## A15 Nb3Ge [Pm-3n], Fe substituting for Ge, 1 in 8
r2SCAN meta-GGA results
density of states within about 0.4 eV of the Fermi level: 0.958 states/eV per atom

## Ag7Pd2 [P-31m, no. 162]
r2SCAN meta-GGA results
remark: doubtful
density of states within about 0.4 eV of the Fermi level: 0.337 states/eV per atom